Calculated properties

With N12, we obtain for chalcopyrite ZnSiAs2 an orientationally averaged effective hole mass (harmonic average) of 0.160 m_e.
With HSE06, we obtain for MnLi2SiTe4 (I-42m, no. 121) an orientationally averaged effective hole mass (harmonic average) of 0.415 m_e and a largest single-site spin moment (m_max) of 4.447 Bohr magnetons.